Simulation summary

formula	system	method	remark	nuclear stopping cross section (at 335 eV) [eV Å²]	nuclear stopping cross section (at 1004 eV) [eV Å²]	nuclear stopping cross section (at 3347 eV) [eV Å²]	nuclear stopping cross section (at 10041 eV) [eV Å²]
an isolated pair of neutral Rb and Hg atoms	lowest electronic state found, classical scattering by the repulsive part of the potential, Hg striking Rb at rest, by laboratory energy	scalar-relativistic r2SCAN	not checked against measurements	758	1450	2760	4530